DFT results

formula; symmetry; system; functional; remark; result
LaH2Br; R-3m; lattice fixed to that of LaH2I; r²SCAN+D3(BJ); -; single-crystal elastic constant C44 -2.37 GPa
Ge2PbC2; Ima2; -; r²SCAN; -; ΔH_f 0.76 eV/atom
brownmillerite-type Ca2Al2O5; -; under 2 GPa; PBEsol0; -; theoretical bandgap 6.00 eV
Pt3Mn4; R3; at 20 GPa; GGA-PBEsol; "not the ground state; doubtful: the cells may be in different spin or electronic states, so their differences needn't come from the stated change"; average volume per atom 11.8 A^3/atom